## In-Ga-Zn oxide (amorphous, 3:1:1 metal atomic ratio), In atom (bonded to 5 O; 3.87 Å from the defect) at an O vacancy holding one H (charge -1; as H on metal; the missing O was bonded to 3 In and 1 Ga; nearest metals Ga at 1.4 Å, In at 2.0 Å, In at 2.5 Å, In at 3.6 Å and Ga at 3.9 Å)
r²SCAN results
remark: not checked against measurements; a learned potential made the glass; metals trap two of the electrons, and in HSE06 such forms are almost never as stable as charge +1; without the cell's charged background, about 0.2 eV higher per unit of positive charge; with the core hole its sign may differ
In 1s binding energy shift in the initial-state approximation, relative to the In mean in the pristine film: -0.12 eV
change in the atom's initial-state In 1s binding energy on introducing the defect: 0.00 eV